DFT results

[PBE+D3] orthorhombic Si₂CN₄ in #41, (100) surface plane, 13.8 Å film (remark: doubtful: it includes the strain energy of another functional's geometry): surface energy = 1.3 J/m2